DFT results

[MACE-MPA-0 (machine-learned potential)] Ba₃NP (space group Pm-3m): volume = 31.2 Å³/atom
[DFT-PBEsol] LaInGa intermetallic (space group P-6m2), -1.5% equibiaxial strain in (10-10): volume = 25.2 Å³/atom
[GFN1-xTB (tight binding)] ordered Ge₀.₂₅Si₀.₇₅ (space group Pmm2), 1 GPa: volume = 22.3 Å³/atom
[PBE+D3] K₄HBr₃ (space group P4/mmm): volume = 34.7 Å³/atom
[GFN1-xTB (tight binding)] Si4CGe3 (space group Pm), +1.2% uniaxial strain along [001]: volume = 20.3 Å³/atom
[PET-OMat-S (machine-learned potential)] ordered Co₂Hf₀.₅Zr₀.₅Si₂ (space group C2/m), -2.4% equibiaxial strain in (001): volume = 13.1 Å³/atom
[PBE+D3(BJ)] VNBr (space group P-3m1): volume = 15.4 Å³/atom
[DFT-PBEsol] TaMnB₄ (tantalum manganese boride) (space group R3m), -1% equibiaxial strain in (0001): volume = 8.5 Å³/atom